Calculated properties

## rhombohedral cadmium manganese selenide CdMnSe2 (space group R3m), (11-20) facet, 8.6 Å film
PBE results
average nearest-neighbor distance: 2.534 angstrom
film thickness (nucleus to nucleus): 7.000 angstrom
minimum interatomic distance: 2.476 angstrom

## ZnIn2S4 (space group I-4), Sn substituting for In (site 1 of 2), 25% Sn
r2SCAN results
lattice parameter a: 5.562 angstrom
lattice parameter c: 11.21 angstrom
mean dopant-site bond length (CN = 4): 2.583 angstrom
relative variation of the volume per atom: 2.503 %

## MnBi2Se2Te2 (space group R3m)
LDA results
remark: doubtful: it includes the strain energy of another functional's geometry
formation energy from the elements: -0.21 eV per atom

## rhombohedral In4P2AsSb (space group R3m), neutral phosphorus vacancy defect (site 2 of 2), 32-atom cell
r2SCAN results
average outward relaxation of the first-neighbor shell around the defect: -0.320 angstrom
largest displacement magnitude among host-lattice atoms: 1.208 angstrom